First-principles data

With r2SCAN and r2SCAN+rVV10, we obtain for BeSiSb2 in I-42d a largest linear electro-optic coefficient of 1.50 pm/V, a largest EO figure of merit n³r of 63.1 pm/V and a maximum electro-optic figure of merit n³r/ε (ε along the field) of 5.08 pm/V.

With r2SCAN meta-GGA, we obtain for CuZn2(PO4)2 in P-1 a maximum phonon frequency of 1173 1/cm, a frequency of the uppermost LO branch as q → 0 of 1160 1/cm, a first moment of the normalized phonon density of states of 464 1/cm, a Debye temperature from the first moment of the phonon density of states of 889 K, a largest gap in the vibrational density of states (VDOS) of 274 1/cm and a zero-point energy (ZPE) of 86.2 meV atom⁻¹.